{"formula": "clean (010)-oriented NiSi surface (Pnma convention, b shorter than a and c)", "case": "surface Ni atom (bonded to 5 Si, and to C of the adsorbate; 0.2 Å above the adsorbate-free surface's top heavy atom) beside reacted Mo(CO)6 (split into C5MoO5 (on Ni and Si) and CO (on Ni)), surface concentration Γ = 0.89 nm⁻²", "xc": "RPBE ΔSCF on r2SCAN+rVV10 geometries", "remark": "its lab check passed, but had no case like this; the thin slab distorts; the surface is metastable, as it has a lower form; other products may be lower", "core-level Ni 2p3/2 binding-energy shift (relative to the substrate's own line) [eV]": -0.22}